DFT results

In3GaP2As2 [C2] by hybrid DFT (HSE06) => β of the conventional cell 134.9 °
Na2I3Br [No. 12] by DFT (PBEsol) (remark: doubtful) => β of the conventional cell 108.2 °